DFT results

## amorphous indium-gallium oxide (1:5 In:Ga), H atom (neighbours Ga at 1.65 Å (which has 4 O), Ga at 2.05 Å (5 O); nearest O at 2.52 and 2.62 Å) at an O vacancy holding one H (charge 0; as H on metal; the missing O was bonded to 3 Ga; nearest metals Ga at 1.8 Å, Ga at 2.0 Å, Ga at 2.7 Å, Ga at 3.1 Å and Ga at 3.4 Å)
r2SCAN meta-GGA results
remark: not checked against measurements; a learned potential made the glass; this form is never the stable one in HSE06
isotropic ¹H hyperfine coupling: 7.5 MHz
principal ¹H hyperfine value (smallest in size): 6.5 MHz
principal ¹H hyperfine value (middle in size): 6.9 MHz
principal ¹H hyperfine value (largest in size): 9.2 MHz

## reduced-density amorphous InGaZnO4 (ρ = 4.75 g cm⁻³), H atom (no metal; nearest O at 2.59 and 3.43 Å; H at 0.747 Å) at an O vacancy holding two H (charge +1; as H2; the missing O was bonded to 1 Ga and 2 Zn; nearest metals Ga at 1.8 Å, Zn at 2.6 Å, Zn at 2.8 Å, In at 3.1 Å and Ga at 3.7 Å)
r2SCAN meta-GGA results
remark: not checked against measurements; a learned potential made the glass; the structure isn't a minimum in HSE06; this form is never the stable one in HSE06
isotropic ¹H hyperfine coupling: 3.7 MHz
principal ¹H hyperfine value (smallest in size): 2.3 MHz
principal ¹H hyperfine value (middle in size): 2.8 MHz
principal ¹H hyperfine value (largest in size): 6.0 MHz

## amorphous gallium-zinc oxide (5:1 Ga:Zn), H atom (neighbours Ga at 1.57 Å (which has 3 O), Zn at 1.96 Å (3 O); nearest O at 2.47 and 2.67 Å; H at 2.12 Å) at an O vacancy holding two H (charge +1; as two H on metals; the missing O was bonded to 2 Ga and 2 Zn; nearest metals Ga at 2.0 Å, Zn at 2.0 Å, Zn at 2.3 Å, Ga at 2.4 Å and Ga at 3.3 Å)
HSE06 on r2SCAN geometries results
remark: a learned potential made the glass; this form is never the stable one in HSE06
isotropic ¹H hyperfine coupling: 67.9 MHz
principal ¹H hyperfine value (smallest in size): 62.2 MHz
principal ¹H hyperfine value (middle in size): 64.0 MHz
principal ¹H hyperfine value (largest in size): 77.5 MHz

## amorphous In-Ga-Zn oxide (In:Ga:Zn = 1:4:1), H that isn't a hydroxyl's at an O vacancy holding one H (charge 0; with one electron trapped on metals)
HSE06 on r2SCAN geometries results
remark: not checked against measurements; a learned potential made the glass; such forms are almost never the stable ones; some sites may ionize in a larger cell; some sites aren't minima in HSE06
isotropic ¹H hyperfine coupling (mean over 8 sites): 62 MHz
isotropic ¹H hyperfine coupling (lowest of 8 sites): 1 MHz
isotropic ¹H hyperfine coupling (highest of 8 sites): 282 MHz
scatter (1σ) of the isotropic ¹H hyperfine coupling (over 8 sites): 97 MHz

## amorphous Ga2O3 (a-Ga2O3), H atom (neighbours Ga at 1.65 Å (which has 4 O), Ga at 1.70 Å (4 O); nearest O at 2.35 and 2.46 Å) at an O vacancy holding one H (charge 0; as H on metal; the missing O was bonded to 3 Ga; nearest metals Ga at 1.7 Å, Ga at 1.8 Å, Ga at 2.4 Å, Ga at 3.0 Å and Ga at 3.2 Å)
r2SCAN meta-GGA results
remark: not checked against measurements; a learned potential made the glass; this form is never the stable one in HSE06
isotropic ¹H hyperfine coupling: -0.1 MHz
principal ¹H hyperfine value (smallest in size): -0.8 MHz
principal ¹H hyperfine value (middle in size): -1.3 MHz
principal ¹H hyperfine value (largest in size): 1.7 MHz

## amorphous In-Ga-Zn-O (In:Ga:Zn = 1:1:2), H atom (neighbours Zn at 2.20 Å (which has 4 O), In at 2.25 Å (5 O); nearest O at 1.83 and 2.63 Å; H at 0.787 Å) at an O vacancy holding two H (charge +1; as H2; the missing O was bonded to 2 In and 2 Zn; nearest metals In at 2.1 Å, Zn at 2.3 Å, In at 2.6 Å, Zn at 3.0 Å and Ga at 3.4 Å)
r2SCAN meta-GGA results
remark: not checked against measurements; a learned potential made the glass; it may ionize in a larger cell; this form is never the stable one in HSE06
isotropic ¹H hyperfine coupling: 135 MHz
principal ¹H hyperfine value (smallest in size): 133 MHz
principal ¹H hyperfine value (middle in size): 135 MHz
principal ¹H hyperfine value (largest in size): 138 MHz

## amorphous gallium-zinc oxide (1:1 Ga:Zn), H atom (neighbours Zn at 1.65 Å (which has 3 O), Zn at 1.73 Å (3 O); nearest O at 2.50 and 2.78 Å) at an O vacancy holding one H (charge 0; as H on metal; the missing O was bonded to 1 Ga and 3 Zn; nearest metals Zn at 1.7 Å, Zn at 2.0 Å, Ga at 2.2 Å, Zn at 2.3 Å and Ga at 3.3 Å)
HSE06 on r2SCAN geometries results
remark: not checked against measurements; a learned potential made the glass; this form is never the stable one in HSE06
isotropic ¹H hyperfine coupling: 6.7 MHz
principal ¹H hyperfine value (smallest in size): 5.4 MHz
principal ¹H hyperfine value (middle in size): 6.1 MHz
principal ¹H hyperfine value (largest in size): 8.6 MHz

## amorphous gallium-zinc oxide (1:5 Ga:Zn), H atom (neighbours Zn at 1.73 Å (which has 4 O), Zn at 1.79 Å (4 O); nearest O at 2.27 and 2.48 Å) with the most spin in its sphere at interstitial H (charge 0; as H on metal; nearest metals Zn at 1.7 Å, Zn at 1.8 Å, Zn at 2.4 Å, Zn at 2.7 Å and Zn at 3.4 Å)
LAK on r2SCAN geometries results
remark: a learned potential made the glass; the structure isn't a minimum in HSE06; this form is never the stable one in HSE06
isotropic ¹H hyperfine coupling: 602 MHz
principal ¹H hyperfine value (smallest in size): 600 MHz
principal ¹H hyperfine value (middle in size): 602 MHz
principal ¹H hyperfine value (largest in size): 603 MHz

## amorphous In-Ga-Zn oxide (In:Ga:Zn = 3:1:2), H that isn't a hydroxyl's at interstitial H (charge 0; with a neutral H atom or a hole on O)
LAK on r2SCAN geometries results
remark: a learned potential made the glass; such forms are almost never the stable ones; most sites ionize in HSE06
isotropic ¹H hyperfine coupling (mean over 9 sites): 777 MHz
isotropic ¹H hyperfine coupling (lowest of 9 sites): 312 MHz
isotropic ¹H hyperfine coupling (highest of 9 sites): 1298 MHz
scatter (1σ) of the isotropic ¹H hyperfine coupling (over 9 sites): 319 MHz
isotropic ¹H hyperfine coupling (mean over the 3 sites where it's bonded to 1 In and 1 Zn): 661 MHz
isotropic ¹H hyperfine coupling (mean over the 3 sites where it's bonded to 2 Zn): 655 MHz

## amorphous indium-zinc oxide (1:3 In:Zn), H atom (neighbours Zn at 1.70 Å (which has 3 O), In at 2.03 Å (5 O); nearest O at 2.49 and 2.59 Å; H at 1.84 Å) at an O vacancy holding two H (charge +1; as two H on metals; the missing O was bonded to 2 In and 2 Zn; nearest metals Zn at 1.8 Å, Zn at 2.4 Å, In at 2.5 Å, In at 2.6 Å and Zn at 2.7 Å)
r2SCAN meta-GGA results
remark: a learned potential made the glass; the structure isn't a minimum in HSE06; this form is never the stable one in HSE06
isotropic ¹H hyperfine coupling: 521 MHz
principal ¹H hyperfine value (smallest in size): 518 MHz
principal ¹H hyperfine value (middle in size): 522 MHz
principal ¹H hyperfine value (largest in size): 524 MHz

## amorphous In-Ga-Zn-O (In:Ga:Zn = 2:1:1), H that isn't a hydroxyl's at interstitial H (charge 0; with a neutral H atom or a hole on O)
HSE06 on r2SCAN geometries results
remark: a learned potential made the glass; such forms are almost never the stable ones; some sites ionize in HSE06
isotropic ¹H hyperfine coupling (mean over 5 sites): 899 MHz
isotropic ¹H hyperfine coupling (lowest of 5 sites): 676 MHz
isotropic ¹H hyperfine coupling (highest of 5 sites): 1165 MHz
scatter (1σ) of the isotropic ¹H hyperfine coupling (over 5 sites): 176 MHz

## amorphous In-Ga-Zn oxide (In:Ga:Zn = 1:2:1), H atom (neighbours Ga at 1.58 Å (which has 3 O); nearest O at 2.45 and 2.64 Å) at an O vacancy holding one H (charge 0; as H on metal; the missing O was bonded to 2 Ga and 1 Zn; nearest metals Ga at 1.6 Å, Zn at 2.1 Å, Ga at 2.3 Å, Ga at 3.1 Å and Zn at 3.1 Å)
r2SCAN meta-GGA results
remark: not checked against measurements; a learned potential made the glass; this form is never the stable one in HSE06
isotropic ¹H hyperfine coupling: 40.6 MHz
principal ¹H hyperfine value (smallest in size): 37.3 MHz
principal ¹H hyperfine value (middle in size): 38.7 MHz
principal ¹H hyperfine value (largest in size): 45.7 MHz

## amorphous indium-gallium oxide (1:1 In:Ga), H atom (neighbours In at 1.95 Å (which has 5 O); nearest O at 2.05 and 2.26 Å) with the most spin in its sphere at interstitial H (charge 0; as H on metal; nearest metals In at 1.9 Å, Ga at 2.3 Å, In at 2.5 Å, Ga at 2.9 Å and In at 3.1 Å)
r2SCAN meta-GGA results
remark: a learned potential made the glass; the structure isn't a minimum in HSE06; this form is never the stable one in HSE06
isotropic ¹H hyperfine coupling: 955 MHz
principal ¹H hyperfine value (smallest in size): 949 MHz
principal ¹H hyperfine value (middle in size): 955 MHz
principal ¹H hyperfine value (largest in size): 960 MHz

## amorphous gallium-zinc oxide (2:1 Ga:Zn), H atom (neighbours Ga at 1.56 Å (which has 3 O), Zn at 1.95 Å (4 O); nearest O at 2.40 and 2.62 Å) at an O vacancy holding one H (charge 0; as H on metal; the missing O was bonded to 2 Ga and 1 Zn; nearest metals Zn at 1.6 Å, Ga at 1.9 Å, Ga at 2.2 Å, Zn at 3.3 Å and Zn at 3.6 Å)
HSE06 on r2SCAN geometries results
remark: not checked against measurements; a learned potential made the glass; this form is never the stable one in HSE06
isotropic ¹H hyperfine coupling: 5.5 MHz
principal ¹H hyperfine value (smallest in size): 3.9 MHz
principal ¹H hyperfine value (middle in size): 4.6 MHz
principal ¹H hyperfine value (largest in size): 7.9 MHz

## amorphous In-Ga-Zn-O (In:Ga:Zn = 5:1:6), H atom (neighbours Zn at 1.59 Å (which has 3 O), Zn at 1.70 Å (3 O); nearest O at 2.48 and 2.75 Å) at an O vacancy holding one H (charge 0; as H on metal; the missing O was bonded to 3 In and 1 Zn; nearest metals Zn at 1.9 Å, In at 2.5 Å, Zn at 2.6 Å, In at 2.6 Å and In at 2.8 Å)
HSE06 on r2SCAN geometries results
remark: not checked against measurements; a learned potential made the glass; the structure isn't a minimum in HSE06; it may ionize in a larger cell; this form is never the stable one in HSE06
isotropic ¹H hyperfine coupling: 8.8 MHz
principal ¹H hyperfine value (smallest in size): 7.8 MHz
principal ¹H hyperfine value (middle in size): 8.3 MHz
principal ¹H hyperfine value (largest in size): 10.3 MHz

## amorphous In-Ga-Zn-O (In:Ga:Zn = 3:2:1), H atom (neighbours Ga at 1.64 Å (which has 3 O), Zn at 1.80 Å (4 O); nearest O at 2.60 and 2.60 Å) at an O vacancy holding one H (charge 0; as H on metal; the missing O was bonded to 1 In, 1 Ga and 1 Zn; nearest metals Zn at 1.9 Å, Ga at 1.9 Å, In at 2.2 Å, Ga at 3.3 Å and Ga at 3.8 Å)
HSE06 on r2SCAN geometries results
remark: not checked against measurements; a learned potential made the glass; this form is never the stable one in HSE06
isotropic ¹H hyperfine coupling: 35 MHz
principal ¹H hyperfine value (smallest in size): 33.1 MHz
principal ¹H hyperfine value (middle in size): 33.2 MHz
principal ¹H hyperfine value (largest in size): 38.9 MHz